Computed values

triclinic Te$_2$O$_2$I$_7$Br [P1] was studied in rVV10, where its V/N equals 37.8 Å³ per atom.
Within rigid-ion Morse (force field), tetragonal titanium orthosilicate (TiSiO$_4$) [I$\bar{4}$] (under biaxial strain of +1.5% in the (001) plane) is found to have a V/N of 20.2 Å³ per atom.
tetragonal BeCa$_3$O$_4$ [I$\bar{4}$2m] was studied in DFT (PBEsol) (remark: doubtful: the cell is unstable against strain in DFT), where its C$_{11}$ equals 253.1 GPa, its C$_{12}$ equals 68.06 GPa, its C$_{13}$ equals 72.91 GPa, its C$_{33}$ equals 66.93 GPa and its C$_{44}$ equals 27.93 GPa.
tetragonal BeAgAuGeO$_4$ [I$\bar{4}$] was studied in DFT (r2SCAN), where its formation energy per atom equals -1.30 eV atom⁻¹.
triclinic SnHfSiGeO$_7$ [P1] was studied in hybrid DFT (HSE06), where its theoretical E$_g$^dir equals 4.172 eV.
monoclinic InGaSSe$_2$ [Cc] was studied in DFT-LDA, where its formation energy per atom equals -0.54 eV atom⁻¹.
CdBeSe2 [Cm] (on the lattice of MgBeSe2) was studied in hybrid DFT (HSE06), where its theoretical E$_g$^dir equals 2.672 eV.
Within DFT (PBEsol), tetragonal In$_2$GaAl$_3$Sb$_6$ [P$\bar{4}$m2] is found to have a formation energy per atom of -0.09 eV atom⁻¹.
rhombohedral NaLi$_2$Sb [R3m] was studied in mBJ+SOC, where its theoretical bandgap equals 1.36 eV.
monoclinic HfTiZr$_2$S$_6$Se$_2$ [Cm] was studied in rVV10 (remark: doubtful), where its CBM effective mass equals 0.85 m_e.
cubic FrCs$_3$At$_4$ [Im$\bar{3}$m] was studied in DFT (r2SCAN), where its ε$_s$ equals 7.4.
Within DFT-LDA, orthorhombic Hf$_3$TaC$_4$ [Cmmm] is found to have a formation energy per atom of -0.98 eV atom⁻¹.
Within SevenNet-l3i5 (machine-learned potential), orthorhombic Ba$_2$AgMg [Amm2] is found to have a bulk modulus of 8 GPa.
trigonal CsRb$_2$Br$_3$ [P$\bar{3}$m1] was studied in DFT (PBEsol) (remark: without LO-TO splitting), where its highest phonon wavenumber at q = 0 (without LO–TO splitting) equals 106 cm⁻¹.
Within PET-OMAD-S (machine-learned potential), cubic tungsten trioxide (WO$_3$) [Im$\bar{3}$] (remark: without LO-TO splitting) is found to have a highest phonon wavenumber at q = 0 (without LO–TO splitting) of 998 cm⁻¹.
tetragonal WPt$_5$Al$_4$ [P4/mmm] was studied in SevenNet-l3i5 (machine-learned potential), where its min. optical phonon freq. at Γ (imag. as negative) equals 15.00 cm⁻¹.